Calculated properties

compound & symmetry & system & functional & remark & result \\
\hline
Co & P63/mmc & free-standing 1.7 nm thick (10-10) film, 16 atomic layers, both faces Co-terminated and cut 0.71 Å above the next layer & RPBE on rescaled PBEsol geometries & - & Fermi-level DOS per atom 0.955 states/(eV atom) \\
monoclinic zirconia & P2₁/c, monoclinic & complex formed by N on the O site and Ca on the Zr site, charge +2, spin 1/2, on the O site with 3 Zr at a mean 2.09 Å, about C1 symmetry, nucleus: O with 1 N at 1.37 Å and 3 Zr at 2.27 to 2.39 Å, 1.37 Å from the atom with the most spin & PBEsol on HSE06 geometries & - & Fermi contact hyperfine coupling a_iso of ¹⁷O -5.98 MHz; ¹⁷O dipolar hyperfine coupling T (A∥ = a_iso + 2T) -21.4 MHz; ¹⁷O quadrupole coupling constant -11.3 MHz; spin-up minus spin-down electron count in the atom's Voronoi cell 0.121 electrons \\
oxygen vacancy (V_O) in the vicinity of the Al₂SiO₅/GaN(0001) interface & - & 0.8 Å into amorphous Al₂SiO₅ from interface 1, Ga face (0001) of GaN against Al₂SiO₅, site bonded to 2 Al + 1 Ga & HSE06 & one site in one model; a lower structure may be missing; this method missed its lab check & E(+2/+1) − E_V, with E_V of GaN 2.48 eV; depth of the (+2/+1) level below the GaN conduction band minimum 0.73 eV; defect level (+2/+1) above E_V of a-Al₂SiO₅ 3.28 eV; trap depth below the conduction band of amorphous Al₂SiO₅, +2/+1 transition 2.44 eV \\
Si(111), with one H on each top Si atom, after adsorbing 2.6 HCl per nm² & - & reaction HCl(g) → HCl(surface, split or whole), 1.15 nm² cell & r2SCAN+rVV10 & this method missed its lab check on metals; a rebuilt layer, which a real surface needn't reach & mean ΔE_rxn from zero up to this coverage -0.67 eV \\
hydrogen interstitial defect in a-In-Hf-O, In/Hf = 5/1 & - & mean over samples & r2SCAN + transition-state theory & a learned potential made the glass; the activation energy is too high, to judge by measurements on In-Ga-Zn oxides & E_a of defect diffusion in charge state +1, 100–400 °C 1.18 eV \\
the aqueous oxidation of the Si-Si bond of SiH3-SiH3 (a cluster model of silicon) by peracetic acid with HF & - & 3 further explicit waters, etchant at 1 mol/L, its parts already together, one-step oxidation & PBE0-D3(BJ)/SMD//B3LYP-D4 & this method missed its lab check & Gibbs free energy of the reactant complex relative to the separated reactants at 25 °C 26.2 kJ mol⁻¹ \\
the reaction SiClF3* → SiClF2* + F* on Si-terminated ZrSi2(021) (axes c < a < b) & - & - & rev-vdW-DF2 & this method missed its lab check; the saddle is mainly another motion than the bond's breaking & forward barrier E_a,fwd, referenced to the adsorbed reactant 0.35 eV; TS energy vs. gas-phase reactant 0.10 eV \\
gaseous Hf(SiMe3)(OMe)3 & - & name: trimethoxo(trimethylsilyl)hafnium & binary-encounter-Bethe (BEB) theory on G0W0 levels//ωB97X-D3(BJ) & not checked against measurements & electron-impact total ionization cross section (TICS) at 8 eV 0.0533 Å²; electron-impact total ionization cross section (TICS) at 10 eV 0.653 Å²; electron-impact total ionization cross section (TICS) at 12 eV 2.26 Å²; electron-impact total ionization cross section (TICS) at 15 eV 5.79 Å²; electron-impact total ionization cross section (TICS) at 20 eV 13.4 Å²; electron-impact total ionization cross section (TICS) at 30 eV 23.9 Å² \\
hydroxylated anatase TiO2(001), with 4.7 terminal OH per nm² & - & surface Ti atom (bonded to 5 O, and to O of the adsorbate; 1.4 Å below the adsorbate-free surface's top heavy atom) beside the adsorbed product of the step O-TiF3* + H2O → O-TiF2(OH)* + HF (earlier: TiF4 binds at O-H and loses F as HF), coverage 0.78 per nm² & PBEsol ΔSCF on r2SCAN+rVV10 geometries & its lab check passed, but had no case like this; the real surface's full reconstruction is left out; the product may have lower forms; less sure for a transition metal in a compound & Ti 2p3/2 BE shift from the substrate signal -0.05 eV \\
α-alumina & R3̄c, rhombohedral & Rh on the Al site, charge -2, spin 1, about C3 symmetry, nucleus: O with 4 Al at 1.84 to 2.00 Å, 4.83 Å from the atom with the most spin, mean of 3 alike & PBEsol on HSE06 geometries & - & Fermi contact hyperfine coupling a_iso of ¹⁷O -1.93 MHz; ¹⁷O dipolar hyperfine coupling T (A∥ = a_iso + 2T) -0.37 MHz; ¹⁷O quadrupole coupling constant 2.84 MHz; spin-up minus spin-down electron count in the atom's Voronoi cell 0.004 electrons \\
near-interface V_O in a HfO₂/SiO₂/Si(001) heterostructure & - & amorphous SiO₂ at its second interface with HfO₂ (interface 3), 1.7 Å into the SiO₂, Si coordination 2 & HSE06 & one site in one model; not converged with the cell's size; this method missed its lab check; includes rebonding & mass-weighted displacement ΔQ between charge states +2 and 0 12.5 amu^½ Å \\
NiSi (nickel monosilicide) & Pnma, orthorhombic & free-standing (100) slab, 1.28 nm thick,, 20 atomic layers, Si termination top and bottom, bulk-truncated d_12(Si–Ni) = 0.87 Å, ordered O adatoms (5.4 nm⁻²) on the top face only, 300 K, I ∥ [010], site-projected within atomic spheres & r2SCAN & - & ballistic conductance projected onto layer 12 from the top (Si), normalised to the total 1.7 %; ballistic conductance projected onto layer 13 from the top (Si), normalised to the total 1.6 %; ballistic conductance projected onto layer 14 from the top (Ni), normalised to the total 7.7 %; ballistic conductance projected onto layer 15 from the top (Ni), normalised to the total 6.5 %; ballistic conductance projected onto layer 16 from the top (Si), normalised to the total 2.3 %; ballistic conductance projected onto layer 17 from the top (Si), normalised to the total 1.9 % \\
reaction Cu(hfac)2(g) + 4 Al(CH3)2Cl(g) → CuAl(s) + 2 Al(hfac)Cl2(g) + Al(CH3)3(g) + 5 CH3(g) & - & hfac: hexafluoroacetylacetonate & optB88-vdW//rev-vdW-DF2 & this method missed its lab check, putting depositions too far uphill & electronic energy of reaction 4.26 eV; reaction free energy at 200 °C with each gas at 1 bar 2.23 eV; reaction free energy at 300 °C with each gas at 1 bar 1.89 eV; reaction free energy at 400 °C with each gas at 1 bar 1.55 eV \\
pristine palladium (111) substrate & - & O atom (bonded to C, and to Pd of the surface) of intact adsorbed HCOOH, adsorption density 0.95 nm⁻² & RPBE ΔSCF on r2SCAN+rVV10 geometries & - & O 1s binding energy (referenced to the Fermi level, calibrated to one measured line) 531.84 eV \\
TiO₂ (anatase, 16 f.u.) with Lu on 1 of the Ti sites and F on 1 of the O sites & - & lowest-energy ordering found, zero-stress cell, space group Pm, a and b of the ideal anatase cell chosen so that a ≤ b, single domain at 0 K under fixed strain & PBEsol & the same calculation in r2SCAN+rVV10 missed its lab check; functionals disagree on whether it's polar; seems to include a switch that may be irreversible; the cell is polar, so this may be a frozen ferroelectric's response & dielectric constant along b between fields of ±1 MV/cm 88.8; ΔP_b at 1 MV/cm (stiffer polarity) 6.06 μC/cm²; b-axis energy storage density (ESD) at 1 MV/cm in the stiffer sense 2.90 J/cm³; P(1 MV/cm) − P(0) along the softer sense of b 9.48 μC/cm²; energy-storage density W at E = 1 MV/cm (E ∥ b, softer polarity) 3.05 J/cm³ \\
RhAl & Pm-3m & interstitial Ar, most stable site, Ar next to 2 Al and 4 Rh & r2SCAN & rough, from a coarse k-mesh & defect relaxation volume 30.1 Å3 \\
IrO₂ (iridium oxide) & P4₂/mnm, tetragonal & Hf diffusion via vacancies, substitutional on the Ir site, paired with V_Ir & PBEsol on r2SCAN geometries & not checked against measurements; a structure wasn't relaxed in its final electronic state; activation energies built on it missed their lab check & E_m along [001] 4.79 eV; upper bound on the 3D migration barrier 4.79 eV; E_saddle,max (solute hops) − E_min (solute–vacancy pair) 2.82 eV \\
amorphous In-Zn-O with In:Zn = 5:1 & - & In atom (bonded to 5 O; 3.88 Å from the defect) at an O vacancy holding one H (charge +1; as H on metal; the missing O was bonded to 2 In and 1 Zn; nearest metals Zn at 1.9 Å, In at 2.2 Å, In at 2.6 Å, Zn at 2.7 Å and In at 3.3 Å) & r2SCAN & not checked against measurements; a learned potential made the glass; includes a lasting rearrangement of the glass; without the cell's charged background, about 0.2 eV higher per unit of positive charge; with the core hole its sign may differ & initial-state ΔBE(In 1s) vs. the In mean in the defect-free film -0.10 eV; initial-state indium 1s core-electron binding energy minus that of the same atom without the defect 0.03 eV \\
zinc-blende GaP & F-43m & Cl on P's site, neutral, Cl relaxed off the site & r2SCAN + T-matrix & not checked against measurements; rough, as an atom is too loosely held to be harmonic & first (lowest) phonon-scattering resonance frequency, from phase shifts, whether sharp or broad 1.6 THz \\
gaseous WF6(thf) & - & name: hexafluoro(tetrahydrofuran)tungsten & ωB97M-V//ωB97X-D3(BJ) & not checked against measurements & vertical ionisation energy (VIE) 11.02 eV; adiabatic IE to a weakly bound cationic complex of fragments 9.27 eV; EA_vert 1.72 eV; adiabatic EA with the anion optimized to a complex of weakly interacting fragments 3.23 eV; vertical detachment energy (VDE) of the anion as a loosely bound fragment complex 4.04 eV \\
the gas-phase ligand exchange SiH2(CH3)(N(CH3)2) + Al(CH3)3 → SiH(CH3)2(N(CH3)2) + AlH(CH3)2 & - & - & transition-state theory with Eckart tunneling on ωB97M-V//ωB97X-D3(BJ) & not checked against measurements & log10 of the fraction of collisions leading to reaction at 100 °C (high-pressure limit) -14.2; log10 of the fraction of collisions leading to reaction at 200 °C (high-pressure limit) -12.6; log10 of the fraction of collisions leading to reaction at 300 °C (high-pressure limit) -11.5; log10 of the fraction of collisions leading to reaction at 400 °C (high-pressure limit) -10.7 \\
first transition state in the aqueous oxidation of the Si-Si bond of Si(NH2)3-SiH3 (a cluster model of silicon-rich nitride) by peracetic acid & - & 3 further explicit waters, etchant at 1 mol/L, multistep oxidation; at this point: Si-O forms & ωB97M-V/SMD//B3LYP-D4 & - & Si-Si WBO (bond to leaving group) 0.93; intrinsic atomic orbital (IAO) charge on the Si center 1.34 e; IAO partial charge of the leaving silicon atom 0.34 e; forming-bond Si–O Wiberg index 0.19 \\
amorphous Ga-Zn-O with Ga:Zn = 2:1 & - & O atom (bonded to 1 Ga and 2 Zn; to 2 Ga and 2 Zn without the defect; 1.62 Å from the defect) at interstitial H (charge +1; as a hydroxyl; nearest metals Ga at 2.3 Å, Ga at 2.4 Å, Ga at 2.6 Å, Zn at 2.6 Å and Zn at 3.0 Å) & LAK on r2SCAN geometries & such values missed their lab check; a learned potential made the glass & C_Q(¹⁷O) -3.55 MHz \\
amorphous InGaZnO4 & - & Ga atom (with a share of the trapped electrons; neighbours O at 1.84, 1.97 and 2.02 Å; nearest metal Zn at 2.58 Å; 1.48 Å from the defect) at an O vacancy with one H 2.3 Å away (charge -1; as H on metal; the missing O was bonded to 1 In and 2 Ga; the metals nearest to the vacant site are Ga at 1.5 Å, Zn at 1.6 Å, Zn at 2.3 Å, Ga at 2.5 Å and Ga at 3.0 Å) & HSE06 on r2SCAN geometries & such values missed their lab check; a learned potential made the glass; metals trap two of the electrons, and in HSE06 such forms are almost never as stable as charge +1 & ⁷¹Ga quadrupolar coupling constant C_Q -30.9 MHz; electric-field-gradient (EFG) asymmetry η 0.53 \\